Calculations on an O atom (bonded to 1 In and 3 Zn; 3.82 Å from the defect) at interstitial H (charge +1; as a hydroxyl; nearest metals Zn at 2.2 Å, Ga at 2.5 Å, In at 2.6 Å, In at 2.9 Å and In at 2.9 Å) in amorphous phase of In-Ga-Zn-O with 3:1:2 cation stoichiometry with r2SCAN (remark: not checked against measurements; a learned potential made the glass; without the cell's charged background, about 0.2 eV higher per unit of positive charge; with the core hole its sign may differ) yield an initial-state O 1s binding-energy shift (relative to its element's mean in the defect-free film) of 0.02 eV and an initial-state O 1s binding-energy shift (relative to the same atom without the defect) of 0.12 eV.

With PBEsol + Boltzmann transport with a constant relaxation time, we obtain for orthorhombic OsB2 (relaxed using the r2SCAN functional, a the shortest axis and b the longest) (remark: the same calculation in r2SCAN missed its lab check on Hall coefficients for a constant mean free path; the mean Hall coefficient's sign depends on the scattering that is assumed) an ordinary weak-field Hall coefficient at 295 K (negative if electron-like) (field along a) of 0.680 ×10⁻¹⁰ m³/C, an ordinary weak-field Hall coefficient at 295 K (negative if electron-like) (field along b) of 0.154 ×10⁻¹⁰ m³/C, an ordinary weak-field Hall coefficient at 295 K (negative if electron-like) (field along c) of 3.59 ×10⁻¹⁰ m³/C and an ordinary weak-field Hall coefficient at 295 K (negative if electron-like) (averaged over directions) of 1.47 ×10⁻¹⁰ m³/C.